Calculated properties

Crystal; Symmetry; Case; Functional; Remark; Result
BCl2* → BCl* + Cl* on Ru(0001); -; -; harmonic transition-state theory on rev-vdW-DF2; this method missed its lab check on barriers; "log10 k_fwd (s⁻¹) at 200 °C 12.1; log10 k_fwd (s⁻¹) at 300 °C 12.2; log10 k_fwd (s⁻¹) at 400 °C 12.2; log10(k_rev/s⁻¹) at 300 °C, per site at unit coverages 2.8"
indium(III) phosphide; F-43m; in shear on (110) along [001], other stresses relaxed; RPBE; -; "true shear stress τ at γ = 21% 8.01 GPa; true shear stress τ at γ = 24.5% 9.01 GPa; true shear stress τ at γ = 28% 9.76 GPa; true shear stress τ at γ = 28.9% 9.81 GPa; true shear stress τ at γ = 29.3% 9.75 GPa"